With r2SCAN+rVV10, we obtain for CsDyS2 (space group P63/mmc) a ρ_calc of 5.24 g/cm3 and an E_hull (compound itself excluded from the hull) of -153 meV per atom.
With DFT (PBEsol), we obtain for Ga2BiSb (space group I-42d) a ρ_calc of 6.49 g/cm3, an E_hull (compound itself excluded from the hull) of 30 meV per atom and a DOS at the Fermi level of 0.03 per eV per atom.
With DFT (r2SCAN), we obtain for Pd3Zn4 (space group Immm) a ρ_calc of 9.90 g/cm3, an E_hull (compound itself excluded from the hull) of 15 meV per atom, an E_coh of 3.12 eV per atom and a DOS at the Fermi level of 0.23 per eV per atom.
With DFT (r2SCAN), we obtain for MgRh2P (space group Cmcm) a ρ_calc of 7.63 g/cm3, an E_hull (compound itself excluded from the hull) of 43 meV per atom, an E_coh of 4.73 eV per atom and a DOS at the Fermi level of 0.38 per eV per atom.
Calculations on HfAs2 (space group Pnma) with r2SCAN+rVV10 yield a ρ_calc of 9.77 g/cm3, an E_hull (compound itself excluded from the hull) of -36 meV per atom, an E_coh of 5.15 eV per atom and a DOS at the Fermi level of 0.09 per eV per atom.
Calculations on Mg3MnTe4 (space group P-3m1) with DFT (r2SCAN) yield a ρ_calc of 5.09 g/cm3, an E_hull (compound itself excluded from the hull) of 67 meV per atom and an E_coh of 3.06 eV per atom.
With r2SCAN+rVV10, we obtain for luzonite-type In3GaAs4 (space group P-43m) a ρ_calc of 5.56 g/cm3, an E_hull (compound itself excluded from the hull) of 15 meV per atom and an E_coh of 3.26 eV per atom.
Experimentally, BaFeO3 (perovskite type) has a density of 6.303 g/cm³ (X-ray cell volume). Calculations on cubic perovskite BaFeO3 with r2SCAN+U yield a ρ_calc of 6.44 g/cm3, an E_hull (compound itself excluded from the hull) of 47 meV per atom and a DOS at the Fermi level of 0.17 per eV per atom.
Calculations on HoPtGe2 (space group Immm) with DFT (r2SCAN) yield a ρ_calc of 10.99 g/cm3, an E_hull (compound itself excluded from the hull) of 10 meV per atom and a DOS at the Fermi level of 0.26 per eV per atom.
With DFT (r2SCAN), we obtain for Hf3SnO8 (space group P-1) a ρ_calc of 9.29 g/cm3, an E_hull (compound itself excluded from the hull) of 39 meV per atom and an E_coh of 7.04 eV per atom.
Calculations on Pa2Co2Al (space group P4/mbm) with DFT (r2SCAN) yield a ρ_calc of 11.43 g/cm3, an E_hull (compound itself excluded from the hull) of -39 meV per atom, an E_coh of 5.55 eV per atom and a DOS at the Fermi level of 0.87 per eV per atom.
In the lab, Mg3V2O8 (orthorhombic, Cmce) shows a density of 3.473 g/cm³ (calculated crystallographic density). Calculations on Mg3V2O8 (space group R-3m) with DFT (r2SCAN) yield a ρ_calc of 3.53 g/cm3, an E_hull (compound itself excluded from the hull) of 19 meV per atom and an E_coh of 5.68 eV per atom.
Calculations on La3Cr2N6 (space group I4/mmm) with DFT (r2SCAN) yield a ρ_calc of 6.77 g/cm3, an E_hull (compound itself excluded from the hull) of 111 meV per atom, an E_coh of 5.51 eV per atom and a DOS at the Fermi level of 0.37 per eV per atom.
With DFT (r2SCAN), we obtain for Sc2Mg2Ag (space group I4/mmm) a ρ_calc of 3.73 g/cm3, an E_hull (compound itself excluded from the hull) of 17 meV per atom, an E_coh of 2.99 eV per atom and a DOS at the Fermi level of 0.68 per eV per atom.
With DFT (r2SCAN), we obtain for Fe5CoGa2 (space group P-4m2) a ρ_calc of 8.29 g/cm3, an E_hull (compound itself excluded from the hull) of 55 meV per atom, an E_coh of 4.32 eV per atom and a DOS at the Fermi level of 0.66 per eV per atom.
With hybrid DFT (HSE06), we obtain for DyO(NO3) (space group Aem2) a ρ_calc of 4.74 g/cm3 and an E_hull (compound itself excluded from the hull) of 12 meV per atom.
Calculations on Li3Mg2Sn3 (space group Immm) with r2SCAN+rVV10 yield a ρ_calc of 4.19 g/cm3, an E_hull (compound itself excluded from the hull) of 46 meV per atom, an E_coh of 2.66 eV per atom and a DOS at the Fermi level of 0.26 per eV per atom.
Experimentally, Cu3V2O8 (P-1) has a density of 4.5 g/cm³ (mcbirneyite, calculated from X-ray cell). Calculations on α-Cu3V2O8 (space group P-1) with r2SCAN+U yield a ρ_calc of 4.50 g/cm3 and an E_hull (compound itself excluded from the hull) of 6 meV per atom.
With r2SCAN+rVV10, we obtain for Tl4Pb4Sn (space group I4/mmm) a ρ_calc of 10.96 g/cm3, an E_hull (compound itself excluded from the hull) of 16 meV per atom, an E_coh of 2.81 eV per atom and a DOS at the Fermi level of 0.37 per eV per atom.
With r2SCAN+U, we obtain for BaCo2(AsO4)2 (space group P-3) a ρ_calc of 4.06 g/cm3 and an E_hull (compound itself excluded from the hull) of 52 meV per atom.
Calculations on Pb3CdSe4 (space group Pm-3m) with r2SCAN+rVV10 yield a ρ_calc of 7.95 g/cm3, an E_hull (compound itself excluded from the hull) of 60 meV per atom, an E_coh of 3.30 eV per atom and a DOS at the Fermi level of 0.07 per eV per atom.
When CaSO4 (Cmcm) is measured, the density is 2.96 g/cm³ (anhydrous) and the cohesive energy is 2887.8 kJ/mol, or 4.9883 eV per atom (298 K, standard enthalpy of atomisation). With r2SCAN+rVV10, we obtain for anhydrite (CaSO4) (space group Cmcm) a ρ_calc of 3.02 g/cm3, an E_hull (compound itself excluded from the hull) of -272 meV per atom and an E_coh of 5.23 eV per atom.
With DFT (r2SCAN), we obtain for TiMo2C2 (space group C2/c) a ρ_calc of 7.49 g/cm3, an E_hull (compound itself excluded from the hull) of 105 meV per atom, an E_coh of 6.64 eV per atom and a DOS at the Fermi level of 0.42 per eV per atom.
Calculations on MgZn3O4 (space group Cm) with DFT (r2SCAN) yield a ρ_calc of 4.99 g/cm3, an E_hull (compound itself excluded from the hull) of 25 meV per atom and an E_coh of 4.11 eV per atom.
Calculations on Rh3CuAl2 (space group P4/mmm) with DFT (r2SCAN) yield a ρ_calc of 9.06 g/cm3, an E_hull (compound itself excluded from the hull) of 29 meV per atom, an E_coh of 5.35 eV per atom and a DOS at the Fermi level of 0.43 per eV per atom.
With r2SCAN+rVV10, we obtain for CdInSbTe (space group I212121) a ρ_calc of 5.68 g/cm3 and an E_coh of 2.63 eV per atom.
With r2SCANh, we obtain for Ho3GaO6 (space group Cmc21) a ρ_calc of 8.51 g/cm3 and an E_hull (compound itself excluded from the hull) of 1 meV per atom.
With optB86b-vdW, we obtain for NaSn2As2 (space group R-3m) a ρ_calc of 5.25 g/cm3, an E_hull (compound itself excluded from the hull) of -25 meV per atom and a DOS at the Fermi level of 0.34 per eV per atom.
Calculations on BaThCd4 (space group P6/mmm) with DFT (r2SCAN) yield a ρ_calc of 7.52 g/cm3, an E_hull (compound itself excluded from the hull) of -7 meV per atom, an E_coh of 2.35 eV per atom and a DOS at the Fermi level of 0.68 per eV per atom.
With DFT (PBEsol), we obtain for RbNi4As3 (space group P4/mmm) a ρ_calc of 6.43 g/cm3, an E_hull (compound itself excluded from the hull) of 43 meV per atom and a DOS at the Fermi level of 0.63 per eV per atom.
Calculations on CsTe4Se2 (space group P1) with r2SCAN+rVV10 yield a ρ_calc of 5.07 g/cm3, an E_hull (compound itself excluded from the hull) of 56 meV per atom and an E_coh of 2.65 eV per atom.
Calculations on V2F7 (space group Imma) with DFT (r2SCAN) yield a ρ_calc of 3.04 g/cm3, an E_hull (compound itself excluded from the hull) of 7 meV per atom and an E_coh of 4.90 eV per atom.